First-principles data

formula & theory & remark & valence band offset of the film with respect to the substrate [eV] & conduction band offset of the film with respect to the substrate [eV] \\
\hline
orthorhombic BaNb$_2$O$_6$ (010) on top of antifluorite K$_2$S (110) & r²SCAN+rVV10 with HSE06 band edges & - & -2.50 & -1.51 \\
orthorhombic KO (010) on top of cubic GeTe (100) & r²SCAN+rVV10 with HSE06 band edges & - & -0.713 & 3.24 \\
rhombohedral YOF (0001) on top of tetragonal Sr$_2$ZnN$_2$ (001) & r²SCAN+rVV10 with HSE06 band edges & - & -5.21 & -0.167 \\
monoclinic MgWO$_4$ (010) on top of orthorhombic Ba$_2$ZnAs$_2$ (010) & r²SCAN+rVV10 with HSE06 band edges & - & -4.32 & -0.620 \\
rhombohedral Bi$_2$Te$_2$Se (0001) on top of cubic Na$_2$Se (111) & r²SCAN+rVV10 with HSE06 band edges & - & -0.256 & -2.91 \\
cubic CaF$_2$ (110) on top of M'-type GdTaO$_4$ (001) & r²SCAN+rVV10 with HSE06 band edges & 4f levels left out & -2.22 & 1.67 \\
Fm-3m Na2O(111) on I4/mmm Na2HgO2(001) & r²SCAN+rVV10 with HSE06 band edges & - & 0.188 & 0.989 \\
R-3m KErTe2(0001) on R-3m RbTmO2(10-14) & r²SCAN+rVV10 with HSE06 band edges & 4f levels left out & 2.23 & -1.24 \\
cubic NaBr (100) on top of cubic InP (100) & r²SCAN+rVV10 with HSE06 band edges & - & -2.77 & 1.18 \\
rhombohedral SnSb$_2$Te$_4$ (0001) on top of cubic Si (110), lattice match 3 & r²SCAN+rVV10 with HSE06 band edges & - & 0.501 & -0.396 \\
orthorhombic SiS$_2$ (010) on top of tetragonal CuInS$_2$ (110) & r²SCAN+rVV10 with HSE06 band edges & - & -1.31 & 1.37 \\
R-3m Ca2PI(10-11) on P-4m2 Ga2AsP(100) [zincblende (110)] & r²SCAN+rVV10 with HSE06 band edges & - & -0.399 & 0.166 \\